Calculated properties

[r2SCAN] In2Au2Pd3 (R-3m, rhombohedral): indium 5p occupation number per atom = 2.1, normalized first moment of the occupied In 5p projected density of states about EF = -3.73 eV
[r2SCAN] Ga2In2Mg3 (P-1, triclinic): gallium 4p occupation number per atom = 2.4, normalized first moment of the occupied Ga 4p projected density of states about EF = -3.17 eV